Calculated properties

| Formula | Symmetry | Method | Bulk modulus [GPa] |
|---|---|---|---|
| Bi3Te2Se | P-3m1 | r2SCAN+rVV10 | 34 |
| CaLa5Y4 | P4/mmm | r2SCAN | 29 |